Calculated properties

r2SCAN meta-GGA predicts that β-Ga2O3 (C2/m) with V on 4.17% of the Ga sites (1.6×10²¹ cm⁻³) (periodic array of neutral dopants, site beside 6 O, at the undoped r2SCAN lattice, site symmetry m, no spin-orbit coupling) (remark: not checked against measurements) has a shift of the valence band edge on doping (aligned at the host's cores) of -0.013 eV, a spectral weight kept by the valence band edge of 99 %, a share of the valence band edge on V of 0.1 %, a spin splitting of the valence band edge (minority minus majority) of 0.003 eV, a shift of the conduction band edge on doping (aligned at the host's cores) of 0.117 eV and a spectral weight kept by the conduction band edge of 97 %.
HSE06 hybrid DFT predicts that the $\mathrm{As_{Si}}$–$\mathrm{Al_{Si}}$ center in quartz (SiO$_2$) [#154] (spin magnetic moments of 0 and 1 μB in charge states 0 and -1, respectively) (remark: one charge is never the lowest (negative U); such barriers missed their lab check, and real ones can be far lower) has a classical capture barrier from the configuration-coordinate curves (electron capture at charge 0) of 0.01 eV, a Marcus capture barrier (electron capture at charge 0) of 0.02 eV, a classical capture barrier from the configuration-coordinate curves (hole capture at charge -1) of 1.54 eV and a Marcus capture barrier (hole capture at charge -1) of 0.88 eV.